1. Sc-substituted AlN in the rocksalt structure (Sc cation-site fraction 27.1%), stress-free, one quasi-random Al35Sc13N48 cell: LDA unit-cell parameter a 4.146 Å
2. the gas-phase reaction Pd(tfac)2 → Pd(tfac) + tfac, tfac: trifluoroacetylacetonato: a collision-limit estimate on ωB97M-V//PBE0-D3(BJ) (remark: not checked against measurements; unsure, as CCSD(T) disagrees) upper-bound log10 k(p→∞) at 200 °C, with k in s⁻¹ -13.4, upper-bound log10 k(p→∞) at 300 °C, with k in s⁻¹ -7.2, upper-bound log10 k(p→∞) at 400 °C, with k in s⁻¹ -2.8
3. CaRhIn4 [Pmma], r2SCAN structure, axes b < c < a: PBEsol Sharvin conductance per unit area through the (001) plane 0.221 ×10¹⁵ S/m², Sharvin conductance per unit area through the (100) plane 0.217 ×10¹⁵ S/m², Sharvin conductance per unit area through the (010) plane 0.320 ×10¹⁵ S/m², Sharvin conductance per unit area through the (110) plane 0.302 ×10¹⁵ S/m², Sharvin conductance per unit area through the (101) plane 0.231 ×10¹⁵ S/m², Sharvin conductance per unit area through the (011) plane 0.310 ×10¹⁵ S/m²
4. N_O in a-InGaZnO4, at an O site originally bonded to Ga at 1.89 Å, Ga at 1.89 Å, In at 2.20 Å: HSE06 (relaxed in HSE06) (remark: a learned potential made the glass; not checked against measurements, and a related check on crystals missed; the RPA puts such levels lower in energy; one site in one model) transition level ε(-/+) measured down from the CBM 0.68 eV
5. NiAl (nickel monoaluminide) [Pm-3m], substrate-free layer, 0.61 nm thick, parallel to the (110) plane, 3 atomic layers, with 8.6 Cl atoms/nm² adsorbed in an ordered layer on the top face, 300 K, current along [1-10]: RPBE on rescaled r²SCAN geometries (remark: not checked against measurements; the adsorbed atoms are so close that they probably repel and overlap) ballistic electrical conductance per unit width with a rigid -0.2 eV shift of the Fermi level 3.94 G₀/nm, ballistic electrical conductance per unit width with a rigid -0.1 eV shift of the Fermi level 4.18 G₀/nm, ballistic electrical conductance per unit width with a rigid +0.1 eV shift of the Fermi level 5.58 G₀/nm, ballistic electrical conductance per unit width with a rigid +0.2 eV shift of the Fermi level 6.00 G₀/nm
6. LuRe2 [P63/mmc], r2SCAN structure: HSE06 ⟨vF⟩ 5.52 ×10⁵ m/s
7. gaseous CF3CFCHCH2: ωB97M-V//ωB97X-D3(BJ) (remark: not checked against measurements) electron affinity (adiabatic) 1.51 eV
8. amorphous 1:2:1 indium-gallium-zinc oxide, O atom (bonded to 1 In, 1 Ga and 2 Zn at 1.89 to 2.15 Å), defect-free, quenched sample 2: LAK on r²SCAN geometries (remark: such values missed their lab check; a learned potential made the glass) ¹⁷O quadrupole coupling C_Q (eQV_zz/h) -3.10 MHz
9. F⁻ formation from gaseous ZrF2Cl2 by electron-induced ion-pair dissociation, leaving ZrFCl2⁺: ωB97M-V//ωB97X-D3(BJ) (remark: not checked against measurements) thermochemical threshold Eth(0 K) 11.12 eV
10. Ni2HfSi2 [I4/mmm]: TASK (remark: not checked against measurements) combined area of the spin-up and spin-down Fermi surfaces 31.2 Å⁻², ⟨vF⟩ 6.38 ×10⁵ m/s, Fermi-level DOS per atom 0.434 states/(eV atom)
11. glassy In2O3, O atom (bonded to 3 In at 2.11 to 2.14 Å), defect-free, quenched sample 1: LAK on r²SCAN geometries (remark: such values missed their lab check; a learned potential made the glass) ¹⁷O quadrupole coupling C_Q (eQV_zz/h) 4.53 MHz
12. β-Si3N4(0001) with NH2 and NH coverages of 6.0 and 6.0 nm⁻², band of the N-H stretch of hydrogen-bonded NH2 bonded to two Si (the lower in wavenumber of 2 such; one mode per cell) at the reacting site before the step N-MoF5* + NH3 → N-MoF4(NH2)* + HF (earlier: MoF6 binds at N-H and loses F as HF; one surface proton had also moved), 1.5 nm² cell: r²SCAN+rVV10 mean internuclear distance r of the bonds taking part in the stretch 1.049 Å, Cartesian interatomic force constant along the bond 28.6 eV/Å², H···N hydrogen-bond length 1.95 Å
13. a single Cu adatom on Cu(110) under 1.5% of biaxial compression: transition-state theory on r²SCAN+rVV10 (remark: not checked against measurements) hop frequency per pathway in the easiest direction at 25 °C 7e+06 s⁻¹, hop frequency per pathway in the easiest direction at 100 °C 9.2e+07 s⁻¹, hop frequency per pathway in the easiest direction at 250 °C 1.7e+09 s⁻¹, hop frequency per pathway in the easiest direction at 400 °C 8.8e+09 s⁻¹
14. (001)-oriented freestanding β-Ga2O3 (C2/m) film 6 cation layers thick, indexed on a 12.2 × 3.0 × 5.8 Å cell, 2×1 cell, with 2 HF taken up on each face per 37 Å² cell: one-shot HSE06 on r²SCAN+rVV10 orbitals and geometries (remark: not checked against measurements) surface energy σ (mean of both faces, relative to the crystal and free HF at 0 K) -0.5 J m⁻², energy relative to the bulk β (C2/m) phase and free HF at 0 K -90.1 meV per cation, reaction energy per HF taken up by the bare film (negative if exothermic) -2.223 eV
15. amorphous In-Ga-Zn oxide (In:Ga:Zn = 2:2:1), O atom (bonded to 2 In and 1 Ga at 1.81 to 2.13 Å), defect-free, quenched sample 4: LAK on r²SCAN geometries (remark: such values missed their lab check; a learned potential made the glass) ¹⁷O quadrupole coupling C_Q (eQV_zz/h) 4.44 MHz
16. zincblende indium(III) phosphide [F-43m], Nb-for-In substitution (Nb_In), neutral, 2 unpaired electrons, 1e20 defects/cm³: r²SCAN + T-matrix and Boltzmann transport (remark: this method missed its lab check; leaves out scattering by the defect's spin or reorientation) average inverse relaxation time for phonon-defect scattering at 0.5 THz (force-constant change ΔK only) 0.014 ns⁻¹, average inverse relaxation time for phonon-defect scattering at 1 THz (force-constant change ΔK only) 0.34 ns⁻¹, average inverse relaxation time for phonon-defect scattering at 1.5 THz (force-constant change ΔK only) 3.4 ns⁻¹, average inverse relaxation time for phonon-defect scattering at 2 THz (force-constant change ΔK only) 20 ns⁻¹, average inverse relaxation time for phonon-defect scattering at 3 THz (force-constant change ΔK only) 14 ns⁻¹
17. an isolated pair of neutral He and Rb atoms, lowest electronic state found, positive if the Rb end is positive: scalar-relativistic r²SCAN dipole at 2.2 Å internuclear separation -1.96 D, dipole at 2.4 Å internuclear separation -1.99 D, dipole at 2.6 Å internuclear separation -1.91 D, dipole at 2.8 Å internuclear separation -1.77 D, dipole at 3 Å internuclear separation -1.59 D, dipole at 3.25 Å internuclear separation -1.35 D
18. SiO2 on Si(001), O atom (bonded to 2 Si at 1.62 to 1.64 Å with an angle of 118°; 2.7 Å from the defect's centre; 4.8 Å into the amorphous SiO2 from the interface) at an O vacancy (charge 0; 3.1 Å into the amorphous SiO2 from the interface) in a stack: r²SCAN ΔSCF on HSE06 geometries (remark: atoms' shifts narrowly missed their lab check; one small model of the interface) O 1s BE shift vs. the same atom without the defect -0.37 eV
19. the reaction CNH2* → NH2* + C* on Si-terminated HfSi(210) (axes b < c < a): harmonic transition-state theory on optB88-vdW//rev-vdW-DF2 (remark: the same calculation in rev-vdW-DF2 missed its lab check on barriers; the surface itself rearranges; a lower minimum than the products' lies just after the saddle) log₁₀(k_−1/s⁻¹), reverse step, per site with θ = 1 for each reacting adsorbate, T = 300 °C 3.4
20. gaseous InCl(NMe2), name: chloro(dimethylamido)indium: ωB97M-V//ωB97X-D3(BJ) energy change of the cation on relaxation from the neutral geometry (cation consists of weakly bound fragments) -3.18 eV, energy of the relaxed anion relative to the anion at the neutral geometry -0.86 eV
21. reaction between adsorbed TiCl4 and adsorbed H giving adsorbed TiCl3 and adsorbed HCl on Si-terminated C49-TiSi2(021) (indexed with a < c < b): harmonic transition-state theory on rev-vdW-DF2 (remark: this method missed its lab check on barriers; the surface itself rearranges; the path may rise further; only an estimate, as no saddle converged) log₁₀(k_−1/s⁻¹), reverse step, per site with θ = 1 for each reacting adsorbate, T = 300 °C 10.2
22. *WO(OH)Cl2 → *WO2Cl2 + *H on t-WSi2(112) (tetragonal phase, Si-terminated): harmonic transition-state theory on rev-vdW-DF2 (remark: this method missed its lab check on barriers) log₁₀(k_−1/s⁻¹), reverse step, per site with θ = 1 for each reacting adsorbate, T = 300 °C -1.3
23. hydroxylated rutile SnO2(110), with 4.7 terminal OH and 4.7 bridging OH per nm², after replacing 2.3 OH per nm² by F, reaction OH(surface) + 1/2 F2(g) → F(surface) + 1/2 O2(g) + 1/2 H2(g), 1.29 nm² cell: rev-vdW-DF2//r²SCAN+rVV10 (remark: not checked against measurements; sensitive to the slab's thickness) mean energy change of the reaction on going from zero to this coverage -0.48 eV
24. one Ga atom on a perfect, vacancy-free 1T-HfSe2 ML sheet (freestanding), where it lands, in a periodic sheet of 48 atoms: HSE06+rVV10 on r²SCAN+rVV10 geometries (remark: the spin state depends on the k-mesh) E_HOMO − E_vac (atom side) -4.77 eV, LUMO level, with the atom-side vacuum level as zero -4.54 eV
25. Sc-doped wurtzite AlN with Sc on 25% of cation sites, (0001) film at -2% biaxial strain, one quasi-random Al36Sc12N48 cell: PBEsol (remark: the same calculation in r2SCAN+rVV10 missed its lab check) ordinary component of the high-frequency dielectric tensor, E ⊥ c 5.18, high-frequency dielectric constant parallel to the c axis 5.43
26. adsorbate-free Ru(0001), N atom (in C6H18N3Si; bonded to 2 C and Si) of reacted SiH(NMe2)3 (split into C6H18N3Si (on Ru) and H (on Ru)), coverage 0.99 per nm²: r²SCAN on r²SCAN+rVV10 geometries (remark: other products may be lower; the hole is probably overscreened in this small cell) atoms-in-molecules (AIM) charge on N with the core vacancy present and its charge counted -1.32 e, core-hole-induced increase in the adsorbate's Bader electron count (overestimates CT) 0.67
27. SiI3N(C(CH3)(NCH3))(CH3) adsorbed on Ni/Si-terminated NiSi(111): detailed balance with unit sticking on rev-vdW-DF2 (remark: this method missed its lab check on binding energies; a lower, chelated state may have been missed; some starts fell apart, so it may be short-lived) log10 of the desorption rate constant in s⁻¹ at 200 °C 8.4, log10 of the desorption rate constant in s⁻¹ at 300 °C 10.5, log10 of the desorption rate constant in s⁻¹ at 400 °C 12.0
28. AlH3 adsorbed on Al/Ir-terminated IrAl(110): rev-vdW-DF2 (remark: this method missed its lab check on binding energies; a bond is so stretched that an adsorbate may be little more than its pieces) free energy of adsorption with harmonic vibrational contributions at 200 °C and 10 Pa -2.52 eV, free energy of adsorption with harmonic vibrational contributions at 300 °C and 10 Pa -2.29 eV, free energy of adsorption with harmonic vibrational contributions at 400 °C and 10 Pa -2.06 eV
29. F-covered 4H-SiC(0001) with one adatom bound to each topmost Si, etch step (*C)3SiF + H(g) → (*C)2SiHF + *C• (H• breaking the Si-C back bond, from the Si side), 0.98 nm² cell: transition-state theory on HSE06-D3(BJ)//r²SCAN+rVV10 with a ωB97M-V cluster correction (remark: r2SCAN+rVV10 missed its lab check on barriers; a higher saddle may lie on the way; a lower path may exist; on the hexagonally stacked one of this polytype's two terraces; semilocal DFT tends to lower or remove radicals' barriers) log10 of the rate of passage through the TS in s⁻¹ per free site from the gas-phase reactant at 1 Torr and 25 °C -16.9, log10 of the rate of passage through the TS in s⁻¹ per free site from the gas-phase reactant at 1 Torr and 250 °C -7.6, log10 of the rate of passage through the TS in s⁻¹ per free site from the gas-phase reactant at 1 Torr and 600 °C -2.6
30. amorphous Al2O3 between Mo(110) electrodes with 6.2 more O per nm², model's 7 Mo atoms bonded to six Mo and two O in the electrode in a stack: PBEsol on r²SCAN geometries (remark: atoms' shifts narrowly missed their lab check; one small model of the interface; the stack has a lower, rebuilt form) initial-state ⟨ΔEB⟩ of Mo 3d referenced to the mean line inside the electrode 0.33 eV, minimum initial-state ΔEB(Mo 3d) relative to the mean EB inside the electrode 0.16 eV, highest Mo 3d binding energy shift without final-state screening, with zero at the mean line in the electrode interior 0.44 eV
31. wurtzite AlN [P63mc], Si on Al's site, charge 0, spin 1/2, about Cs symmetry, nucleus: Al with 4 N at 1.88 to 1.91 Å, 5.22 Å from the atom with the most spin, mean of 2 alike: r²SCAN on HSE06 geometries (remark: this charge is never the stable one; the isotropic part lacks core polarization) ²⁷Al isotropic hyperfine coupling constant 34.4 MHz, ²⁷Al anisotropic hyperfine constant b (A∥ = a + 2b) 1.07 MHz
32. Mo(110) with its terrace covered by 0.9 I per nm², etch step *MoI2 + *I → MoI3(g) (the Mo is an adatom, and takes I from the terrace), 1.12 nm² cell: r²SCAN+rVV10 (remark: not checked against measurements; the open-shell product is less sure) net reaction energy after product desorption 7.63 eV, desorption energy of the gaseous reaction product 7.30 eV